First-principles data

perovskite CsCaH3 by PBEsol+SOC => reciprocal of the direction-averaged inverse hole effective mass 0.814 m_e
Sc3Au2Zn [P4/mmm] by r²SCAN => electronic DOS in a window of about ±0.2 eV centered on the Fermi energy 0.638 states/eV per atom
ordered CaMg0.5Hg0.5P2 [I-4m2] by r²SCAN => E_f -0.62 eV atom⁻¹
ordered FeIr2Ga0.5Al0.5 [P4/mmm] by PBEsol => elastic stiffness coefficient c11 411.5 GPa, elastic stiffness coefficient c12 133.4 GPa, elastic stiffness coefficient c13 218.9 GPa, elastic stiffness coefficient c33 325.9 GPa, elastic stiffness coefficient c44 139.1 GPa, ν_VRH 0.333
BaTi2SnO6 [P4/mmm] by HSE06 (remark: doubtful: it includes the strain energy of another functional's geometry) => E_f -2.76 eV atom⁻¹
HfSeI2 [R3m] by HSE06 => E_f -0.64 eV atom⁻¹
MnFeNi6 intermetallic [P4/mmm] by PBEsol => magnetic moment per atom 1.22 μB per atom
CrOF2 [P4/mmm] by LDA (remark: not the ground state) => electronic DOS in a window of about ±0.2 eV centered on the Fermi energy 0.311 states/eV per atom, avg. Fermi velocity vF 4.237 10⁵ m/s, spin polarization ratio near the Fermi energy 52.46 %, shear modulus (VRH average) 83.19 GPa, Hill-averaged Young's modulus 212.1 GPa, elastic stiffness coefficient c11 357.7 GPa